PBEsol gives Sc5PAs4 (Immm) an atomic volume of 19.5 Å3/atom.

LDA predicts that Ag2In4BiSbTe4 (C222, No. 21) has an atomic volume of 33.4 Å3/atom.

PBEsol gives Ir4CuAl2Ga (Fmm2, No. 42) an atomic volume of 13.3 Å3/atom.

EAM (force field) predicts that CoPt2Cu4 (P1, No. 1) has an atomic volume of 12.0 Å3/atom.

HSE06 gives LuAgTe2 (P-421m) an atomic volume of 28.9 Å3/atom.

r2SCAN predicts that AgCrTe2 (R-3m) has an atomic volume of 28.8 Å3/atom.

r2SCAN predicts that Zr6FeSn2 (P-62m, No. 189) has an atomic volume of 21.4 Å3/atom.

r2SCAN gives V3W5 (Im-3m, No. 229) an atomic volume of 14.9 Å3/atom.

PET-OMat-S (machine-learned potential) predicts that HfTa4Ir5 (P4/mmm, No. 123) has an atomic volume of 16.4 Å3/atom.

PBEsol predicts that AuO (C2/c, No. 15) has an atomic volume of 15.9 Å3/atom.

r2SCAN gives ordered Mg0.2Hg0.8S0.6Se0.4 (F222, No. 22) an atomic volume of 26.8 Å3/atom.

PBEsol gives RhNiCuZn (F-43m, No. 216) an atomic volume of 12.1 Å3/atom.

PET-MAD-S 1.6+D3(BJ) (machine-learned potential) gives AlGaGe2S6 (P312) an atomic volume of 20.1 Å3/atom.

PBEsol predicts that BaSrZn4AlSn3 (I212121) has an atomic volume of 23.2 Å3/atom.

SevenNet-l3i5 (machine-learned potential) gives Sc2Ni2Zn (Immm) an atomic volume of 16.1 Å3/atom.

r2SCAN predicts that ScPd7Ge2 (I4/mmm, No. 139) has an atomic volume of 16.1 Å3/atom.

PBEsol gives Hf4GePN2 (P-6m2, No. 187) an atomic volume of 14.6 Å3/atom.

PBEsol predicts that Sc3Fe2Cu (P4/mmm, No. 123) has an atomic volume of 15.2 Å3/atom.

PBEsol gives ordered Sn0.25Ge0.5Si0.25SeS (P2, No. 3) an atomic volume of 25.8 Å3/atom.

PBEsol predicts that MgCuSiO4 (Imma, No. 74) has an atomic volume of 9.6 Å3/atom.

HSE06 gives LaFeCoB2 (I-4m2, No. 119) an atomic volume of 13.3 Å3/atom.

r2SCAN gives Cs3Rb2AuBi2 (R-3m, No. 166) an atomic volume of 45.4 Å3/atom.

r2SCAN predicts that ordered Ta0.5Nb0.5W2 (P-1, No. 2) has an atomic volume of 16.5 Å3/atom.

PET-OMat-S (machine-learned potential) gives Zr2FeSi2 (P4/mbm) an atomic volume of 16.3 Å3/atom.

HSE06 predicts that Ga2BP3 (P3m1, No. 156) has an atomic volume of 17.4 Å3/atom.

r2SCAN predicts that MnCu4In (P63mc) has an atomic volume of 13.7 Å3/atom.

r2SCAN predicts that ZrW4Mo5 (P4/mmm, No. 123) has an atomic volume of 16.3 Å3/atom.

rVV10 predicts that SbAsTe3 (Pnma, No. 62) has an atomic volume of 33.0 Å3/atom.

r2SCAN gives ordered Cd0.5Hg0.5S (Fdd2, No. 43) an atomic volume of 25.8 Å3/atom.

PBEsol gives SmNi2Ge2 (I4/mmm) an atomic volume of 16.3 Å3/atom.

PET-OMat-S (machine-learned potential) predicts that Ti4Mo2NiRh (P4/mmm) has an atomic volume of 14.9 Å3/atom.

PBEsol gives HfTa (Pm-3m, No. 221) an atomic volume of 19.3 Å3/atom.